Q: What does PBEsol give for IrSb (P63/mmc) (+2.4% uniaxial strain along [1-100])?
A: The mean strain normal to the load axis is -0.897 %.

Q: What does HSE06 give for BeCdGe2As4 (I-4) (-1% uniaxial strain along [001])?
A: The mean strain normal to the load axis is 0.317 %.

Q: What does r2SCAN give for Na2SnTeO6 (R3) (-1% uniaxial strain along [0001])?
A: The mean strain normal to the load axis is 0.095 %.

Task: estimate the r2SCAN result for RbScTe2 (R-3m) (+0.5% [1-100] uniaxial strain).
Answer: mean strain normal to the load axis -0.130 %

Q: What does r2SCAN give for Co2Zn2Ge (P-3m1) (-1.6% [11-20] uniaxial strain)?
A: The mean strain normal to the load axis is 0.539 %.

Q: What does r2SCAN give for Ba2Y2LiAg3 (I4mm) (-0.5% uniaxial strain along [001])?
A: The mean strain normal to the load axis is 0.148 %.

Q: What does r2SCAN+rVV10 give for W4Se5Te3 (P3m1) (+1% uniaxial strain along [1-100])?
A: The mean strain normal to the load axis is -0.181 %.

Q: What does r2SCAN give for InAl2P2As (I-4m2) (-1.2% [110] uniaxial strain)?
A: The mean strain normal to the load axis is 0.409 %.